First-principles data

cubic cesium telluride (Cs₂Te) in Fm3̄m, no. 225 by CAM-B3LYP -> calculated bandgap energy 4.94 eV [lab value: Cs2Te (Pnma): band gap 3.3 eV]
monoclinic cadmium nitride (Cd₃N₂) in C2/m, no. 12, on the lattice of Ca3N2 by optPBE-vdW -> calculated bandgap energy 0.00 eV
orthorhombic CdSn₃O₄ in Pmm2, no. 25, on the lattice of MgSn3O4 by optB88-vdW -> calculated bandgap energy 0.00 eV
rhombohedral LiAuH₂ in R3̄m, no. 166, -1.5% uniaxial strain along [0001] by SCAN -> calculated bandgap energy 0.52 eV
orthorhombic Y₂Sc₂InN₅ in Immm, no. 71 by DFT-LDA -> calculated bandgap energy 0.47 eV
cubic W₃Co in Pm3̄n, no. 223, on the lattice of V3Co by HSE -> calculated bandgap energy 0.00 eV
trigonal Ca₂CoO₃ in P3̄m1, no. 164 by optB88-vdW (remark: doubtful: so small a gap may close between the k-points) -> calculated bandgap energy 0.10 eV
Ti₃C₂Ge MAX phase, -1.6% biaxial strain in the (0001) plane by HISS+SOC -> calculated bandgap energy 0.00 eV [lab value: unstrained Ti3C2Ge (MAX phase, P63/mmc): band gap 0 eV (a metal, no gap)]